First-principles data

Calculations on MgZnPbSnTe4 [P2/m] with GGA-PBEsol yield a shear modulus (VRH average) of 22.12 GPa, a VRH Young's modulus of 57.78 GPa, an isotropic Poisson ratio (VRH) of 0.306, an aggregate compressional wave velocity V$_{P}$ of 3.406 km/s, a shear sound speed (polycrystalline) of 1.800 km/s and a Θ$_{D}$ (elastic) of 196.9 K.
Calculations on Cs2MoF5 [P4/mmm] (+1.5% biaxial strain in the (001) plane, other dimensions held) with GGA-PBEsol (remark: not the ground state) yield a theoretical energy band gap of 1.02 eV.